Simulation summary

clean (2 × 1) Si(001) surface, band of the bend of SiH bonded to two Cl and Ge (the higher in wavenumber of 2 such; one mode per cell) at the reacting site after the step SiH2Cl2(g) → SiHCl2* + H* (at the two atoms of one dimer (bare Si and bare Ge)), 2.4 nm² supercell / rev-vdW-DF2 (remark: the product may have lower forms) / harmonic normal-mode frequency 745 cm⁻¹
Q³ α-cristobalite SiO<sub>2</sub>(101) surface (4.9 SiOH nm⁻²), band of the antisymmetric Mo-Cl stretch of Cl bonded to Mo (one mode per cell) at the reacting site after the step O-MoCl4* + NH3 → O-MoCl3(NH2)* + HCl (earlier: MoCl5 binds at O-H and loses Cl as HCl), 1.6 nm² supercell / rev-vdW-DF2 (remark: such values missed their lab check in r2SCAN+rVV10; the product may have lower forms) / harmonic normal-mode frequency 406 cm⁻¹